We ran PBEsol on fluorite-type MgF2 and found that its average high-frequency dielectric constant is 2.163, its directionally averaged long-wavelength refractive index is 1.471 and its birefringence Δn (n_e − n_o) is 0.000. Measurements on MgF2 (P42/mnm) find a refractive index of 1.35 (infrared) and a size of the birefringence of 0.012 (single crystal, at 589.3 nm). Measurements on MgF2 (rutile, P42/mnm) find an electronic permittivity of 1.9.